First-principles data

At the LAK level, Ca2MgNi4Al3 (P-4m2) shows a density of states within about 0.2 eV of the Fermi level of 0.558 states/eV per atom.
According to SOGGA, trigonal Zr<sub>2</sub>PdAu<sub>3</sub>Al<sub>2</sub> (P3m1) has a density of states within about 0.2 eV of the Fermi level of 0.505 states/eV per atom.